{"formula": "Ag9Ga2Sn", "sg": "P4/mmm", "case": "neutral Ag vacancy (V(Ag)) (site 2 of 4), 24-atom cell", "xc": "r2SCAN meta-GGA", "mean outward NN displacement Δr around the defect [Å]": -0.059, "greatest distance moved by any host atom [Å]": 0.127}
{"formula": "Sb3AsTe3", "sg": "C2/m", "case": "neutral As vacancy, 42-atom cell", "xc": "r2SCAN+D3(BJ)", "mean outward NN displacement Δr around the defect [Å]": 0.005, "greatest distance moved by any host atom [Å]": 0.222}